W$_{2}$MoS$_{6}$ [P3m1, No. 156] was studied in r²SCAN+rVV10, where its ab-plane hole mass equals 0.73 m0 and its hole eff. mass (c direction) equals 1.7 m0.